Calculated properties

PBE gives ordered Hf0.25Zr0.5Ti0.25O2 in P2, no. 3 (remark: doubtful) a harmonic mean of the directional hole effective masses of 2.982 mₑ.
PBE predicts that FeSc2O3S in P-6m2, no. 187 (AFM, alternating (10-10) planes) has a net magnetization of 0.00 μ_B/atom.
SevenNet-l3i5 (machine-learned potential) predicts that Pd6FeMn in Fm-3m, no. 225 has a bulk elastic modulus of 170 GPa.
MACE-MPA-0 (machine-learned potential) predicts that hexagonal close-packed Mg (biaxially strained by -3.6% in the (11-20) plane, cell otherwise fixed) (remark: without LO-TO splitting) has a highest Γ-point phonon frequency of 264 cm^-1. Experiment gives unstrained Mg (hcp, P63/mmc) a highest zone-centre phonon of 7.23 THz (290 K, Γ3+ mode, from force-constant fit to measured phonon data).
r2SCAN+D3(BJ) gives RbAgCuBr4 in P42/mmc a N(E) within ~0.4 eV of E_F of 0.174 states/eV per atom.
PBE+D3(BJ) predicts that Pt4TaS10 in C2/m, no. 12 has a d_min(S–first shell) of 2.375 Å and a longest center-to-vertex distance in the S coordination polyhedron of 2.484 Å.
r2SCAN gives NbTiC2 in P4/mmm, no. 123 an atomic volume of 10.7 Å3/atom.
PBEsol gives K2In2IClBr2 in P4mm a theoretical band gap of 2.42 eV.
GW (G0W0@PBE) predicts that Sn3S2Se4 in P-3m1, no. 164 has a theoretical minimum direct band gap of 1.536 eV.
rev-vdW-DF2 predicts that ZnPbSeTe in R3m, no. 160 (remark: doubtful: it includes the strain energy of another functional's geometry) has a formation energy from the elements of -0.27 eV atom⁻¹.
PBEsol predicts that Pb4InPdY2 in P4/mmm, no. 123 has an atomic volume of 24.5 Å3/atom.
r2SCAN predicts that Zr3Ge3N8 in P-6, no. 174 has a harmonic mean of the directional hole effective masses of 1.359 mₑ.
PBEsol predicts that WMoS6 in P4/mmm (at 4 GPa) (remark: doubtful) has a N(E) within ~0.2 eV of E_F of 0.584 states/eV per atom.
PBE gives Sn2SbVO6 in Amm2, no. 38 (remark: without LO-TO splitting) a highest Γ-point phonon frequency of 812 cm^-1.
HSE06@PBE predicts that ZnNaBO3 in C2/c, no. 15 has a theoretical band gap of 4.93 eV.
AM05 predicts that gamma′-Fe4C in Pm-3m (+2.4% uniaxial strain along [110], other dimensions held) has a N(E) within ~0.2 eV of E_F of 1.056 states/eV per atom, an electron spin polarization in an energy window around E_F of -71.13 % and a maximum atom-resolved spin moment of 3.044 μB.
PBEsol gives Li2Sb2O3Te3 in R3 (-2% uniaxial strain along [0001]) a theoretical band gap of 0.00 eV.
PBEsol gives ZnBe3O3Se in Pm, no. 6 (remark: doubtful) a harmonic mean of the directional hole effective masses of 0.418 mₑ.
r2SCAN gives ordered Ba0.5Sr0.5TiO3 in Pmm2, no. 25 (uniaxial strain ε = +0.8% along [001]) (remark: doubtful) a harmonic mean of the directional hole effective masses of 1.216 mₑ.
HSE06@PBE gives Zn2SnGeO6 in R3 (+2% biaxial strain in the (0001) plane) a theoretical minimum direct band gap of 3.183 eV.
PBE predicts that Rb3Cl2Br in P-6m2, no. 187 has a cell length a of 4.668 Å, a lattice constant c of 12.52 Å, a density ρ of 2.863 g/cc, an avg. NN distance r_NN of 3.388 Å, a d_min(Br–first shell) of 3.466 Å and a longest center-to-vertex distance in the Br coordination polyhedron of 3.466 Å.
PET-OMat-S (machine-learned potential) gives PdZrSi2 in Pmn2_1, no. 31 an atomic volume of 15.9 Å3/atom.
r2SCAN predicts that AgCoMo3Nb3 in R3, no. 146 has a N(E) within ~0.2 eV of E_F of 0.950 states/eV per atom, an electron spin polarization in an energy window around E_F of 16.14 % and a maximum atom-resolved spin moment of 1.646 μB.
PBEsol gives Ni3Pt3Mn2 in Pmmm, no. 47 a N(E) within ~0.2 eV of E_F of 0.954 states/eV per atom, an electron spin polarization in an energy window around E_F of 16.47 % and a maximum atom-resolved spin moment of 3.310 μB.